Task: estimate the HSE result for the Zn_V defect in orthorhombic MgVO3 [No. 63] (12.5% Zn doping).
Answer: calculated E_gap (HOMO-LUMO) 1.211 eV, total spin moment per cell 5 Bohr magnetons and largest single-site spin moment (m_max) 0.790 Bohr magnetons

Task: estimate the GGA-PBEsol result for the P_Se defect (site 2 of 3) in trigonal SnGeSeTe [No. 156] (substituted fraction x = 1/9).
Answer: calculated E_gap (HOMO-LUMO) 0.000 eV

Task: estimate the M06-HF result for kesterite Cu2ZnSnSe4.
Answer: calculated E_gap (HOMO-LUMO) 6.150 eV

Q: What does DD-RSH-CAM give for the neutral V_Cs defect in tetragonal Cs2CuAuCl2Br4 [No. 139] (30-site supercell)?
A: The calculated E_gap (HOMO-LUMO) is 0.000 eV and the largest single-site spin moment (m_max) is 0.801 Bohr magnetons.